{"compound": "Ni2AsSe", "space_group": "P-6m2", "system": "spin-orbit: if heavy", "method": "phonons alone in r²SCAN, at 300 K", "phonon-limited resistivity at 300 K [μΩ cm]": 25.12, "mean free path of electrons at 300 K in r2SCAN, with any correction for spin-orbit coupling [nm]": 4.4}
{"compound": "FeCoNi4", "space_group": "C2/m, No. 12", "method": "phonons alone in PBEsol, with the spins held in order, at 300 K", "phonon-limited resistivity at 300 K [μΩ cm]": 2.14, "phonon-limited mean free path of electrons at 300 K [nm]": 70.3}